DFT results

crystal; symmetry; case; theory; work function [eV]
IrSi2Y2 (010) surface; C2/m, no. 12; outermost layer IrSi2Y2, subsurface IrSi2Y2; r²SCAN; 3.8
LaNiSb (10-10) surface; P6_3/mmc, no. 194; outermost layer NiSb, subsurface 2 La; r²SCAN; 4.1
SnGe3; P-4m2; (101) surface, ending in Ge over Ge and SnGe; r²SCAN; 4.8
Y4Ag2GaAl; R-3m; (0001) surface, ending in half a plane of Ag over Y; r²SCAN; 2.9
Ru2Si3; Pbcn; (100) surface, ending in Si over 2 Ru; r²SCAN; 4.8
Mo8P5 (100) surface; Pm, no. 6; outermost layer half a plane of P, subsurface 2 Mo; r²SCAN; 4.5
CoPd2Pt (100) surface; P4mm, no. 99; outermost layer half a plane of CoPd, subsurface PdPt; r²SCAN; 4.7
InBi; P63mc; (0001) surface, ending in Bi over In; r2SCAN+rVV10; 4.0
Ga5W2 (100) surface; P4/mbm, no. 127; outermost layer W, subsurface Ga; r²SCAN; 4.7
C15 Be2Nb (111) surface; -; outermost layer Nb, subsurface Be; r²SCAN; 3.6
MoNTa (100) surface; P4/nmm, no. 129; outermost layer half a plane of MoNTa, subsurface MoNTa; r²SCAN; 3.6
half-Heusler RhScTe (111) surface; -; outermost layer Te, subsurface Rh; r²SCAN; 5.0